Calculated properties

C2H6Zn (space group P21/c), at 0.5 GPa
functional: HSE06+D3(BJ)
calculated electronic band gap: 5.5 eV

orthorhombic ordered Sr0.5Ca0.5PdO3 (space group Amm2), uniaxial strain ∥ [010]: -2.4%
functional: PBEsol+DMFT
calculated electronic band gap: 1.8 eV

monoclinic ordered ZrS1.5Se0.5 (space group C2/m)
functional: HSE06+D3(BJ)
calculated electronic band gap: 1.2 eV

monoclinic CoCr2Se4 (space group C2/m), under biaxial strain of +3% in the (001) plane, other dimensions fixed
functional: vdW-DF-C09
calculated electronic band gap: 0.0 eV

Cd2HgSnTe4 (space group P1)
functional: DFT-HSE06
calculated electronic band gap: 0.9 eV

rhombohedral PuCo3 (space group R-3m), +0.5% (0001) biaxial strain
functional: DFT (LDA)
remark: doubtful
calculated electronic band gap: 0.0 eV

trigonal NbMoSiC3 (space group P3m1)
functional: DFT-PBEsol
calculated electronic band gap: 0.0 eV

triclinic Ti2Nb4Ni9 (space group P-1)
functional: DFT-PBEsol
calculated electronic band gap: 0.0 eV

orthorhombic Al2B4N3As3 (space group Amm2), lattice fixed to that of Ga2B4N3As3
functional: DFT-r2SCAN
calculated electronic band gap: 0.7 eV

InAl2GaP3Sb (space group Imm2)
functional: PBEsol+D3(BJ)
calculated electronic band gap: 0.5 eV

tetragonal Ti2Ir2Co2ZnAl (space group P-4m2)
functional: MS0
calculated electronic band gap: 0.0 eV

orthorhombic CI3F (space group Pnma), under 4.5 GPa pressure
functional: r2SCAN0
calculated electronic band gap: 3.4 eV

Cs2PbZn2S4 (space group C2/m)
functional: DFT-PBEsol
calculated electronic band gap: 1.5 eV

PdPtNi4B2 (space group Amm2), +0.8% biaxial strain in the (001) plane
functional: DFT-HSE06
remark: doubtful: it relaxed to a cell whose proportions differ from the given one's by over 8%
calculated electronic band gap: 0.0 eV

Ag4In2SnSb (space group Pm)
functional: HSEsol
calculated electronic band gap: 0.0 eV

Pb3Si3N8 (space group P-6)
functional: DFT-HSE06
calculated electronic band gap: 1.3 eV